We ran PBEsol on Na₂InGaSe₄(100) surface (I-4) (film thickness 6.7 Å) and found that its IP is 5.42 eV.

When a 2D sheet of SnSe (tin selenide) is calculated with BLYP, the IP is 3.83 eV.

When the (010) surface of In3Al2N2P3 (Imm2) (5.8 Å film) is calculated with PBEsol, the IP is 4.78 eV.

We ran optPBE-vdW on the (001) surface of SrH4N2 (I41/amd) (5.5 Å film) and found that its IP is 4.01 eV.

We ran HSE06 on KBiSe₂(11-20) surface (R3m) (film thickness 8.4 Å) and found that its IP is 4.95 eV.

When ordered InCl₀.₆I₀.₄(010) surface (C2/m) (film thickness 4.8 Å) is calculated with EV93, the IP is 4.84 eV.

We ran r²SCAN+D3(BJ) on a 2D sheet of RhTeBr (P3m1) (2 ML) (remark: doubtful) and found that its IP is 4.72 eV.

We ran r²SCAN+SOC on the (0001) face of YF₃ (yttrium fluoride) (P-3c1) (film thickness 3.5 Å) and found that its IP is 8.96 eV.

When the (100) face of FeSeO₄ (iron(II) selenate) (Pmn2₁) (film thickness 11.9 Å) is calculated with r²SCAN+rVV10 (remark: not the ground state), the IP is 5.44 eV.

We ran HSEsol+SOC on ordered Ge₀.₂₅Si₀.₇₅(110) surface (I-42d) (H-passivated thin film, t = 7.8 Å) and found that its IP is 5.03 eV.

We ran r²SCAN+D3(BJ) on a sheet of HfS2 (R-3m) (1 layer) and found that its IP is 6.71 eV.

We ran LAK on MgPb₆S₇(001) surface (C2/m) (film thickness 9.1 Å) and found that its IP is 4.80 eV.